Computed values

We ran rSCAN on Au₄V (I4/mmm, no. 139) (+1.5% (001) biaxial strain) and found that its computed band gap is 0.00 eV.

We ran M06-SX on germanium tetrabromide (GeBr₄) (I4̄2m, no. 121) and found that its computed band gap is 4.80 eV.

When tantalum monosulfide (TaS) (P6₃/mmc, no. 194) is calculated with LDA, the computed band gap is 0.00 eV.

We ran LDA (VWN) on AuB (I4/mmm, no. 139) and found that its computed band gap is 0.00 eV.

When ZnPb₅Se₂Te₄ (P3m1, no. 156) is calculated with r2SCAN0, the computed band gap is 1.77 eV.

We ran vdW-DF3-opt2 on Ga₄InN₄Sb (R3m, no. 160) and found that its computed band gap is 0.00 eV.

We ran PBEsol on Au₂TiHf (P4mm, no. 99) and found that its computed band gap is 0.00 eV.

We ran DD-PBE0 on Ba4SiGeTe8 (Pm) and found that its computed band gap is 1.56 eV.

As measured, Ti2AlC (P63/mmc) has a band gap of 0 eV (MAX phase, a metal, no gap). When Ti2AlC MAX phase (P63/mmc) is calculated with rev-vdW-DF2, the computed band gap is 0.00 eV.

We ran WC+SOC on Ga₂Zr (P6/mmm, no. 191) and found that its computed band gap is 0.00 eV.

When Ag₂AsOF₅ (Imm2, no. 44) is calculated with GW (G₀W₀@r2SCAN), the computed band gap is 4.81 eV.

When In₇P₂As₂Sb₃ (R3m, no. 160) (-1.2% axial strain in the [0001] direction) is calculated with HSE06, the computed band gap is 0.00 eV.

We ran PBEsol+DMFT on HfVB4 (Pmma) (2 + 2 superlattice) and found that its computed band gap is 0.00 eV.

When monoclinic nitrogen dioxide (at a pressure of 6 GPa) is calculated with PBEsol+D3, the computed band gap is 2.08 eV.

We ran r²SCAN on NiY (Cmcm, no. 63) and found that its computed band gap is 0.00 eV.

We ran PBEsol on NiRh₂Mg₃ (Cmmm, no. 65) and found that its computed band gap is 0.00 eV.

We ran BLYP on ZrTaN (P4/nmm, no. 129) and found that its computed band gap is 0.00 eV.

When GaZnAu₂La (I4̄m2, no. 119) is calculated with HSE06, the computed band gap is 0.00 eV.

When Sn₂K₂TeSe₅ (P1, no. 1) is calculated with GW (G₀W₀@PBE), the computed band gap is 2.07 eV.

We ran r2SCAN+D3(BJ) on RbTaOI4 (C2) and found that its computed band gap is 1.23 eV.

When PbGe2Te3 (Cm) is calculated with DD-r2SCANH, the computed band gap is 0.88 eV.

We ran HSE06 on InRb₂KCl₆ (R3̄, no. 148) (constrained to the Cs₂KInCl₆ lattice) and found that its computed band gap is 5.10 eV.

In experiments on Ga2S3 (Cc), the band gap is 3.2 eV. We ran SCAN+rVV10 on Ga2S3 (Pbcn) and found that its computed band gap is 1.04 eV.

In the lab, HgO (Pnma) shows a band gap of 1.9 eV (montroydite). When orthorhombic mercuric oxide is calculated with LDA, the computed band gap is 0.99 eV.